Compound  Symmetry  Functional  Remark  ScAgIn–ScAgAl mixing energy (P-6m2 endmembers as reference) [meV atom⁻¹]
Ag4AlIn3Sc4  Imm2, orthorhombic  OFR2  doubtful: it includes the strain energy of another functional's geometry  3.092